We ran vdW-DF3-opt2 on Pd and found that its spin magnetic moment μS on the palladium atom is 0.13 μB.